First-principles data

PbSiSn₂ (space group C2), lattice parameters set to Sn₂GeSi values; PBEsol (remark: without LO-TO splitting); highest zone-center phonon: 495 cm⁻¹
LiNSeSr₂ (space group P4/mmm); PBEsol+D3 (remark: without LO-TO splitting); highest zone-center phonon: 571 cm⁻¹